First-principles data

Nb-Ga-Sn compound Nb₅GaSn₂ [I4/mcm], geometry optimized at the r²SCAN level by PBEsol + Boltzmann transport with a constant mean free path (remark: the same calculation in r2SCAN missed its lab check) => nH(295 K) from the magnitude of the mean Hall coefficient 3.19 ×10²² cm⁻³, Hall mobility per nanometre of carrier mean free path (T = 295 K) 0.900 cm²/(V s)
LaPdCd [P-62m], r2SCAN structure by PBEsol + Boltzmann transport with a constant mean free path (remark: the same calculation in r2SCAN missed its lab check) => nH(295 K) from the magnitude of the mean Hall coefficient 4.00 ×10²² cm⁻³, Hall mobility per nanometre of carrier mean free path (T = 295 K) 0.877 cm²/(V s)
thallium copper selenide (TlCu₂Se₂) [I4/mmm], geometry optimized at the r²SCAN level by PBEsol + Boltzmann transport with a constant mean free path (remark: the same calculation in r2SCAN missed its lab check; so anisotropic that a polycrystal's value can lie far from the mean) => nH(295 K) from the magnitude of the mean Hall coefficient 2.46 ×10²² cm⁻³, Hall mobility per nanometre of carrier mean free path (T = 295 K) 1.15 cm²/(V s)
1T-nickel ditelluride [P3̄m1], geometry optimized at the r²SCAN level by r2SCAN + Boltzmann transport with a constant mean free path (remark: this method missed its lab check; without dispersion, so weakly bound layers or chains may lie too far apart) => nH(295 K) from the magnitude of the mean Hall coefficient 2.34 ×10²² cm⁻³, Hall mobility per nanometre of carrier mean free path (T = 295 K) 1.78 cm²/(V s)
Ba-Pd-Sn compound BaPdSn₃ [I4mm], geometry optimized at the r²SCAN level by HSE06 + Boltzmann transport with a constant mean free path (remark: the same calculation in r2SCAN missed its lab check) => nH(295 K) from the magnitude of the mean Hall coefficient 5.15 ×10²² cm⁻³, Hall mobility per nanometre of carrier mean free path (T = 295 K) 0.615 cm²/(V s)
Pt-In compound Pt₂In₃ [P3̄m1], geometry optimized at the r²SCAN level by HSE06 + Boltzmann transport with a constant mean free path (remark: the same calculation in r2SCAN missed its lab check) => nH(295 K) from the magnitude of the mean Hall coefficient 1.46 ×10²² cm⁻³, Hall mobility per nanometre of carrier mean free path (T = 295 K) 2.34 cm²/(V s)
LuNi4P2 [P42/mnm], r2SCAN structure by PBEsol + Boltzmann transport with a constant mean free path (remark: the same calculation in r2SCAN missed its lab check) => nH(295 K) from the magnitude of the mean Hall coefficient 2.36 ×10²² cm⁻³, Hall mobility per nanometre of carrier mean free path (T = 295 K) 1.59 cm²/(V s)
tetragonal TaNi₃, geometry optimized at the r²SCAN level by r2SCAN + SOC + Boltzmann transport with a constant mean free path (remark: the same calculation in r2SCAN missed its lab check) => nH(295 K) from the magnitude of the mean Hall coefficient 6.17 ×10²² cm⁻³, Hall mobility per nanometre of carrier mean free path (T = 295 K) 0.756 cm²/(V s)
elemental barium [Cmcm], structure optimized with r2SCAN, axes chosen so that b > c > a by HSE06 + Boltzmann transport with a constant mean free path (remark: the same calculation in r2SCAN missed its lab check; the structure isn't fully relaxed; the lattice has imaginary phonons at 295 K in one or more functionals) => nH(295 K) from the magnitude of the mean Hall coefficient 0.395 ×10²² cm⁻³, Hall mobility per nanometre of carrier mean free path (T = 295 K) 4.30 cm²/(V s)
beta-tungsten monoboride [Cmcm], r²SCAN geometry, c < a < b setting by r2SCAN + SOC + Boltzmann transport with a constant mean free path (remark: the same calculation in r2SCAN missed its lab check) => nH(295 K) from the magnitude of the mean Hall coefficient 7.88 ×10²² cm⁻³, Hall mobility per nanometre of carrier mean free path (T = 295 K) 1.08 cm²/(V s)
La-Mg-Ga compound LaMgGa [P6̄2m], geometry optimized at the r²SCAN level by r2SCAN + Boltzmann transport with a constant mean free path (remark: this method missed its lab check; the bands' parts of the mean Hall coefficient nearly cancel, so unequal scattering could change even its sign; so anisotropic that a polycrystal's value can lie far from the mean) => nH(295 K) from the magnitude of the mean Hall coefficient 0.171 ×10²² cm⁻³, Hall mobility per nanometre of carrier mean free path (T = 295 K) 2.64 cm²/(V s)
Pb₂P₃O₁₀ [Cm], r²SCAN geometry, c < a < b setting by PBEsol + Boltzmann transport with a constant mean free path (remark: the same calculation in r2SCAN missed its lab check; so anisotropic that a polycrystal's value can lie far from the mean) => nH(295 K) from the magnitude of the mean Hall coefficient 1.26 ×10²² cm⁻³, Hall mobility per nanometre of carrier mean free path (T = 295 K) 1.17 cm²/(V s)